{"formula": "ordered Hf₀.₅Zr₀.₅Sb₀.₅As₀.₅ (112̄0)", "sg": "P3̄m1", "case": "film 7.7 angstroms in thickness", "xc": "PBEsol", "E_surf [J/m2]": 1.57}
{"formula": "Ca₄IrO₆", "sg": "R3̄c", "case": "fluorine substitutional on oxygen (F_O), 1 in every 24 substituted", "xc": "LDA", "total spin moment m_s of the cell [μB]": 2.998, "maximum site-projected spin moment [μB]": 0.495}
{"formula": "Mn₅ZnGa₂ (100)", "sg": "I4/mmm", "case": "film 3.8 angstroms in thickness", "xc": "MACE-MPA-0 (machine-learned potential)", "E_surf [J/m2]": 1.56}
{"formula": "Nb₂CuAl₃", "sg": "R3̄m", "case": "lead substitutional on aluminum (Pb_Al), 1 in every 12 substituted", "xc": "LDA", "remark": "doubtful: it includes the strain energy of another functional's geometry", "ΔE_sub [eV]": 2.52}
{"formula": "Sr₃Sn₂O₇", "sg": "Cmcm", "xc": "DD-r2SCANH", "theoretical largest E_g near the Fermi energy [eV]": 5.482, "theoretical HOMO-LUMO gap [eV]": 5.482}
{"formula": "AuCu2Sn3", "sg": "P63/mmc", "case": "neutral Au vacancy, 36-atom cell", "xc": "SG4", "DOS near E_F (about ±0.4 eV) [states/eV per atom]": 0.348}
{"formula": "L21 DyCu₂In", "case": "hafnium substitutional on dysprosium (Hf_Dy), 1 in every 8 substituted", "xc": "MACE-MPA-0 (machine-learned potential)", "ΔE_sub [eV]": 0.56}
{"formula": "Ti₂Fe₃Sb₂", "sg": "R3m", "case": "bismuth substitutional on antimony (Bi_Sb) (13-fold site), 1 in every 8 substituted", "xc": "PBEsol", "ΔE_sub [eV]": 1.54}
{"formula": "Na₂TlPS₄ (100)", "sg": "I4̄2m", "case": "film 14.1 angstroms in thickness", "xc": "PET-OMat-S (machine-learned potential)", "E_surf [J/m2]": 0.21}
{"formula": "Sc₂MoO₆", "sg": "P4₂/mnm", "case": "neutral scandium vacancy (V_Sc), 36-atom simulation cell, with respect to the elemental phases", "xc": "HSE06", "remark": "doubtful: it includes the strain energy of another functional's geometry", "formation enthalpy [eV]": 13.68}
{"formula": "Sr₂CuZn₂Sb₃", "sg": "P6₃/mmc", "xc": "r2SCANh", "theoretical HOMO-LUMO gap [eV]": 0.116}
{"formula": "Pt₂S₃", "sg": "R3̄m", "case": "cobalt substitutional on platinum (Co_Pt) (3-fold site), 1 in every 12 substituted", "xc": "r2SCAN+rVV10", "DOS near E_F (about ±0.4 eV) [states/eV per atom]": 0.243}
{"formula": "BaNi₄O₈", "sg": "R3̄m", "case": "tungsten substitutional on nickel (W_Ni) (site 1 of 2), 25% W substitution", "xc": "r2SCAN", "total spin moment m_s of the cell [μB]": 4, "maximum site-projected spin moment [μB]": 1.147}
{"formula": "V₂Se₃ (010)", "sg": "Cm", "case": "film 10.3 angstroms in thickness", "xc": "MACE-MPA-0 (machine-learned potential)", "E_surf [J/m2]": 0.18}
{"formula": "Y₈FeGa₂ (100)", "sg": "C2/m", "case": "film 8.5 angstroms in thickness", "xc": "HSE03", "DOS near E_F (about ±0.2 eV) [states/eV per atom]": 0.493}
{"formula": "Fe2Pd3Pt3", "sg": "Fmmm", "xc": "PBEsol+SOC", "remark": "not the ground state", "DOS near E_F (about ±0.4 eV) [states/eV per atom]": 1.078, "maximum site-projected spin moment [μB]": 3.180, "magnitude of the largest atomic orbital magnetic moment [μB]": 0.077}
{"formula": "ordered Cd₀.₄Hg₀.₄Zn₀.₂Se₀.₈S₀.₂", "sg": "Cm", "xc": "HSE06", "atomic volume [Å³ per atom]": 27.2}
{"formula": "RbSrCl2Br", "sg": "P4/mbm", "case": "(100) surface, 3.8 Å film", "xc": "r2SCAN", "E_surf [J/m2]": 0.28}
{"formula": "HfTi₂Al₄", "sg": "I4/mmm", "xc": "PET-OMAD-S (machine-learned potential)", "arithmetic mean of the Voigt and Reuss shear moduli [GPa]": 64.43, "Young's modulus E in the Hill approximation [GPa]": 160.0, "elastic stiffness coefficient c11 [GPa]": 186.5, "elastic stiffness coefficient c12 [GPa]": 87.43, "elastic stiffness coefficient c13 [GPa]": 63.51, "elastic stiffness coefficient c33 [GPa]": 142.8}
{"formula": "Ca₂Pt₃Cu", "sg": "R3̄m", "case": "manganese substitutional on copper (Mn_Cu), 1 in every 4 substituted", "xc": "r2SCAN", "ΔE_sub [eV]": -0.46}
{"formula": "SbH₄I", "sg": "P4/nmm", "xc": "vdW-DF-C09", "elastic stiffness coefficient c44 [GPa]": 16.57, "max. Γ phonon freq. (computed cell) [1/cm]": 1840, "Voigt-Reuss-Hill Poisson ratio ν_VRH": 0.301}
{"formula": "Ta₃Ru₄Al", "sg": "R3̄m", "case": "niobium substitutional on tantalum (Nb_Ta) (8-fold site), 1 in every 12 substituted", "xc": "r2SCAN", "ΔE_sub [eV]": 0.21}
{"formula": "PbVAsO₆", "sg": "P312", "xc": "r2SCAN+rVV10", "atomic volume [Å³ per atom]": 12.6}
{"formula": "Y₃IrPd₂Al₃ (101̄0)", "sg": "P6̄2m", "case": "film 6.0 angstroms in thickness", "xc": "HISS", "electron work function [eV]": 2.87}
{"formula": "VCdI4", "sg": "C2/m", "case": "sheet, 1 layer", "xc": "rVV10", "energy of cleavage [J/m2]": 0.28}
{"formula": "RbK4F5", "sg": "C2/m", "case": "(110) surface, 10.8 Å film", "xc": "r2SCAN+D4", "ionization potential [eV]": 5.64}
{"formula": "PtCd₃Ag", "sg": "Cm", "xc": "PET-OMat-S (machine-learned potential)", "incompressibility [GPa]": 82}
{"formula": "Mg7ReC12", "sg": "Cm", "case": "far pair", "xc": "HSE06", "remark": "doubtful: a hybrid seldom loses a moment, so this one has probably kept a false state from its start", "total spin moment m_s of the cell [μB]": 0.000, "maximum site-projected spin moment [μB]": 0.000}
{"formula": "ordered Cd₀.₇₅Hg₀.₂₅S₀.₂₅Se₀.₇₅", "sg": "Amm2", "xc": "HSE06", "theoretical E_gap [eV]": 1.08}
{"formula": "WGe2", "sg": "I4/mmm", "case": "Re substituting for W, 1 in 9", "xc": "mBEEF", "DOS near E_F (about ±0.4 eV) [states/eV per atom]": 0.240}
{"formula": "Ba₃Hf₂BiO₉", "sg": "P3̄", "case": "yttrium substitutional on barium (Y_Ba) (site 2 of 2), 1 in every 9 substituted", "xc": "PBEsol", "relative change in volume per atom [%]": -0.101}
{"formula": "Cu₂ZrS₃ (001)", "sg": "C2/m", "case": "film 12.8 angstroms in thickness", "xc": "HSE06", "electron affinity χ [eV]": 3.83}